Calculations on an O atom (bonded to 1 In and 2 Ga at 1.82 to 2.18 Å) in amorphous In-Ga-Zn oxide (In:Ga:Zn = 2:3:1) (defect-free, quenched sample 6) with HSE06 on r2SCAN geometries (remark: such values missed their lab check; a learned potential made the glass) yield a ¹⁷O quadrupolar coupling constant C_Q of 3.91 MHz.
Calculations on the reaction Rh(CH2CHCHCH2)(Cp)* → Rh(CH2CHCCH2)(Cp)* + H* on Rh(211) precovered with 7.9 NH per nm² (1.78 nm² cell) with optB88-vdW//rev-vdW-DF2 (remark: the same calculation in rev-vdW-DF2 missed its lab check on clean surfaces' barriers) yield a forward activation barrier from the adsorbed reactant of 0.88 eV and a TS energy vs. gas-phase reactant of -0.27 eV.
Calculations on gallium at a substitutional site adjacent to silicon at a substitutional site in germanium-I (at the measured lattice, charge -1, atom: Ge with 1 Ga at 2.43 Å and 3 Ge at 2.44 to 2.45 Å, 2.4 Å from the defect) with r2SCAN ΔSCF (remark: such values missed their lab check; one k-point can split like atoms by about 0.3 eV) yield a Ge 2p core-level shift relative to the perfect crystal of -0.52 eV, an initial-state term of ΔE$_B$(Ge 2p) (defective minus perfect crystal) of -0.51 eV and a core-hole screening component of the germanium 2p XPS chemical shift vs. the defect-free crystal of -0.01 eV.
Calculations on an isolated Nb adatom on the bare GaN(10$\bar{1}$0) surface with transition-state theory on PBEsol with r2SCAN+rVV10's prefactor (remark: the same calculation in r2SCAN+rVV10 missed its lab check on barriers; the adatom is metastable, as it's lower once it enters or rearranges the surface; assumes that the spin changes freely along the path) yield a jump rate per path along the easiest diffusion direction at 25 °C of 9.7e-15 s⁻¹, a jump rate per path along the easiest diffusion direction at 100 °C of 2.6e-09 s⁻¹, a jump rate per path along the easiest diffusion direction at 250 °C of 0.0041 s⁻¹ and a jump rate per path along the easiest diffusion direction at 400 °C of 11 s⁻¹.